compound	case	theory	remark	force on the projectile [eV/Å]	distance from the projectile to the nearest Se atom [Å]	depth of the projectile (below the host's highest atom, negative above it) [Å]	kinetic energy of the projectile [eV]
single WSe<sub>2</sub> sheet	one impact of a neutral 25 eV Ar atom, impinging along the normal, 0.1 Å off the middle of the widest gap between top atoms, lateral distances 1.81 Å and 1.94 Å to two Se atoms at the top, 0 K slab, when the force on the projectile peaks	r2SCAN molecular dynamics	one trajectory, not a mean	15.0	2.02	-0.71	11.93